First-principles data

* AgInS2 in P-4m2: DFT (PBEsol) total energy with respect to the Pmn21-ordered phase -62.89 meV atom⁻¹
* Mg2TiSiN4 in Pm: TM total energy with respect to the Pmn21-ordered phase 26.76 meV atom⁻¹
* Li3TaO4 in Pmma: DFT-LDA (remark: doubtful: it includes the strain energy of another functional's geometry) total energy with respect to the Pmn21-ordered phase 99.52 meV atom⁻¹
* MgHF in I41md: DFT-LDA (remark: doubtful: it includes the strain energy of another functional's geometry) total energy with respect to the Pmn21-ordered phase -3.002 meV atom⁻¹
* Zn4SSe3 in Pmc2_1: CAM-B3LYP (remark: doubtful: it includes the strain energy of another functional's geometry) total energy with respect to the Pmn21-ordered phase 0.746 meV atom⁻¹
* SnSSe in Cmc2_1: MACE-MPA-0+D3(BJ) (machine-learned potential) total energy with respect to the Pmn21-ordered phase 8.588 meV atom⁻¹
* PdPtB in P2/m: HSE06 hybrid DFT (remark: doubtful: it includes the strain energy of another functional's geometry) total energy with respect to the Pmn21-ordered phase -15.15 meV atom⁻¹